First-principles data

We ran transition-state theory on r²SCAN+rVV10 on bis(acetylacetonato)dioxomolybdenum adsorbed on a full inhibitor layer of bis(dimethylamino)dimethylsilane (bound by SiMe2(NMe2)2 + H* → SiC4H12N* + C2H7N; 1.8 per nm²), less one molecule per cell, on a-Al2O3 (7.2 OH/nm²) (1.11 nm² periodic slab model) (remark: not checked against measurements; crowded by its periodic images; one patch of a glass that a learned potential made; the slab has a lower form; with estimated vibrations) and found that its Arrhenius activation energy of molecular desorption (250 °C) is 1.95 eV, its log10 of the prefactor of molecular desorption in s⁻¹ (250 °C) is 21.5, its log10 of the rate constant of molecular desorption in s⁻¹ (150 °C) is -1.7, its log10 of the rate constant of molecular desorption in s⁻¹ (250 °C) is 2.8 and its log10 of the rate constant of molecular desorption in s⁻¹ (350 °C) is 5.8.